Computed values

crystal  space group  functional  ratio of bulk modulus to shear modulus  longitudinal wave velocity [km/s]  shear sound velocity [km/s]  Debye velocity [km/s]  θD [K]  minimum lattice thermal conductivity κ_min [W m-1 K-1]
NaHSeO4  P21/c  r²SCAN  1.81  4.00  2.26  2.51  319  0.86